Relaxed structures from a DFT study of the reaction N2H4* → NH2NH* + H* on Rh(211) precovered with 1.7 hfac per nm²

They can include metastable forms and reference structures, such as a clean host or a free molecule. Learned potentials proposed many of the starting structures, and made any amorphous part.

A slab (C15F18H3O6Rh120), relaxed in rev-vdW-DF2 with the first 60 atoms held:
162
Lattice="13.4753 0 0 -2.6951 13.2031 0 0 0 27.5" pbc="T T F"
Rh 6.738 0 6
Rh -0.27 1.32 6
Rh 6.199 2.641 6
Rh -0.808 3.961 6
Rh 5.66 5.281 6
Rh -1.347 6.601 6
Rh 5.121 7.922 6
Rh -1.887 9.242 6
Rh 4.582 10.562 6
Rh -2.426 11.883 6
Rh 2.156 0.44 6.778
Rh 8.624 1.76 6.778
Rh 1.617 3.081 6.778
Rh 8.085 4.401 6.778
Rh 1.078 5.721 6.778
Rh 7.546 7.042 6.778
Rh 0.539 8.362 6.778
Rh 7.007 9.682 6.778
Rh 0 11.002 6.778
Rh 6.468 12.323 6.778
Rh 11.05 0.88 7.556
Rh 4.043 2.2 7.556
Rh 10.511 3.521 7.556
Rh 3.504 4.841 7.556
Rh 9.972 6.161 7.556
Rh 2.965 7.482 7.556
Rh 9.433 8.802 7.556
Rh 2.426 10.122 7.556
Rh 8.894 11.443 7.556
Rh 1.887 12.763 7.556
Rh 0 0 8.334
Rh 6.468 1.32 8.334
Rh -0.539 2.641 8.334
Rh 5.929 3.961 8.334
Rh -1.078 5.281 8.334
Rh 5.39 6.601 8.334
Rh -1.617 7.922 8.334
Rh 4.851 9.242 8.334
Rh -2.156 10.562 8.334
Rh 4.312 11.883 8.334
Rh 8.894 0.44 9.112
Rh 1.887 1.76 9.112
Rh 8.355 3.081 9.112
Rh 1.347 4.401 9.112
Rh 7.816 5.721 9.112
Rh 0.808 7.042 9.112
Rh 7.277 8.362 9.112
Rh 0.27 9.682 9.112
Rh 6.738 11.002 9.112
Rh -0.269 12.323 9.112
Rh 4.312 0.88 9.89
Rh 10.78 2.2 9.89
Rh 3.773 3.521 9.89
Rh 10.241 4.841 9.89
Rh 3.234 6.161 9.89
Rh 9.702 7.482 9.89
Rh 2.695 8.802 9.89
Rh 9.163 10.122 9.89
Rh 2.156 11.443 9.89
Rh 8.624 12.763 9.89
Rh 13.186 1.317 10.648
Rh 6.179 2.634 10.646
Rh 5.106 7.916 10.645
Rh 12.638 3.96 10.654
Rh 5.642 5.271 10.651
Rh 12.11 6.603 10.651
Rh 11.56 9.24 10.653
Rh 4.564 10.559 10.65
Rh 11.026 11.879 10.651
Rh 4.019 13.199 10.651
Rh 2.138 0.43 11.388
Rh 8.598 1.763 11.405
Rh 1.585 3.078 11.4
Rh 8.066 4.402 11.421
Rh 1.057 5.72 11.393
Rh 7.527 7.026 11.432
Rh 0.518 8.361 11.394
Rh 6.995 9.671 11.396
Rh -0.027 10.992 11.4
Rh 6.449 12.313 11.396
Rh 11.051 0.879 12.183
Rh 4.042 2.195 12.181
Rh 10.515 3.527 12.234
Rh 3.503 4.862 12.209
Rh 9.98 6.172 12.196
Rh 2.966 7.489 12.178
Rh 9.426 8.813 12.245
Rh 2.431 10.112 12.209
Rh 8.899 11.442 12.214
Rh 1.891 12.727 12.214
Rh 0.014 0.01 13.006
Rh 6.457 1.303 13.018
Rh -0.534 2.648 13.016
Rh 5.923 3.938 13.005
Rh -1.066 5.283 12.999
Rh 5.378 6.6 13.001
Rh -1.595 7.936 13.007
Rh 4.858 9.238 12.999
Rh -2.158 10.579 13.023
Rh 4.329 11.878 13.025
Rh 8.858 0.436 13.684
Rh 1.874 1.759 13.686
Rh 8.37 3.059 13.698
Rh 1.359 4.409 13.698
Rh 7.76 5.692 13.724
Rh 0.784 7.029 13.687
Rh 7.251 8.359 13.698
Rh 0.238 9.694 13.692
Rh 6.705 10.982 13.685
Rh -0.282 12.327 13.694
Rh 4.255 0.885 14.415
Rh 3.733 3.486 14.419
Rh 10.758 2.163 14.477
Rh 3.196 6.155 14.484
Rh 9.7 7.508 14.491
Rh 2.66 8.784 14.47
Rh 9.113 10.112 14.469
Rh 2.138 11.446 14.459
Rh 8.575 12.759 14.47
Rh 10.173 4.797 14.569
O 7.532 5.285 15.685
O 11.469 5.803 15.885
C 8.781 5.307 16.166
C 11.786 0.424 16.338
O 11.451 1.707 16.307
O 3.632 6.849 16.315
C 3.494 8.17 16.316
F 0.608 1.08 16.407
C 9.336 6.683 16.441
C 10.755 6.785 16.383
F 5.878 8.302 16.448
F -0.928 8.367 16.489
C 2.147 8.74 16.537
F 4.789 10.196 16.548
O 8.786 10.323 16.517
O 2.085 11.159 16.515
C 8.027 12.619 16.52
F 10.965 12.154 16.695
H 7.079 13.085 16.816
C 13.192 0.202 16.918
H 1.441 7.969 16.863
C 4.735 8.88 16.876
F 8.495 3.057 16.958
H 8.73 7.379 17.033
C 1.863 10.056 17.07
C 8.216 11.286 17.069
C 11.545 7.792 17.212
C 8.908 4.295 17.329
F 10.772 8.779 17.697
F 10.162 4.195 17.808
F 4.721 8.804 18.229
F 13.162 0.392 18.257
F -1.351 7.158 18.256
F -0.067 10.722 18.292
F 8.111 4.692 18.355
C 1.162 10.179 18.444
C 7.665 11.012 18.489
F 6.44 11.562 18.645
F 7.58 9.698 18.742
F 1.024 8.983 19.048
F 1.882 10.983 19.25
F 8.493 11.571 19.4
